{"compound": "CsSrCO3F", "space_group": "Amm2", "system": "K substituting for Sr, 1 in 4", "method": "TASK", "net magnetic moment of the simulation cell (spin only) [Bohr magnetons]": 0.998, "maximum spin magnetic moment on a single atom [Bohr magnetons]": 0.114}